Calculated properties

gas-phase dissociative ionization e⁻ + Ni(CO)2(NCMe) → Ni(CO)(NCMe)⁺ + CO + 2 e⁻, NCMe: acetonitrile
functional: r2SCAN-D4//ωB97X-D3(BJ)
remark: not checked against measurements; the double hybrid and the other functionals disagree
thermochemical threshold energy at 0 K: 8.45 eV